| crystal | space group | system | functional | remark | result |
|---|---|---|---|---|---|
| LiSbTe2 | R-3m, No. 166 | neutral vacancy on the Li sublattice (V_Li), -1% biaxial strain in the (0001) plane of the ordered structure, 28-atom supercell, referenced to the pure elements | DFT-PBE | - | formation energy E_f 1.61 eV |
| (11-20)-oriented SnSiGe2 surface | R3m, No. 160 | 6.2 Å slab, dangling bonds saturated with H | DFT-PBEsol | - | distance between the slab's top and bottom atomic planes, not counting H 4.279 Å; d_min (non-H atoms only) 2.395 Å |
| HfSn3S8 | - | sheet | optB88-vdW | - | valence band maximum below the vacuum level 6.97 eV |
| CsNaH2O2 | Pm, No. 6 | - | DFT-PBE | - | highest Γ-point phonon frequency of the simulation cell 3750 cm^-1 |
| Pt4SeS7 | P3m1 | sheet, 1 layer | PBE+D3(BJ) | doubtful | CBM depth below vacuum 4.61 eV |
| SnSi2O6 | C2, No. 5 | - | DFT (r2SCAN) | doubtful | harmonic mean of the directional hole effective masses 3.051 m0 |
| ZrTi2N3 | P-3m1, No. 164 | substitutional Nb on the Zr site (Nb_Zr), 25% Nb-doped | DFT (r2SCAN) | - | lattice parameter a 3.070 Å; c-axis length 7.549 Å; mean dopant-site bond length (CN = 6) 2.244 Å; volume change per atom -1.061 % |
| Hf2SnS3Se3 | Cm | sheet, 2 layers | DFT-PBE | - | electron band mass 0.37 m0 |